{"compound": "baddeleyite-type hafnia", "system": "Mg-Sn pair (Mg_Hf–Sn_Hf), charge -2, atom: Sn with 7 O at 2.05 to 2.47 Å, part of the defect", "method": "HSE06 ΔSCF on r2SCAN geometries", "remark": "such values missed their lab check, which had only other elements", "Sn 3d binding energy minus that of tin substituting for hafnium in charge state 0 [eV]": -0.49}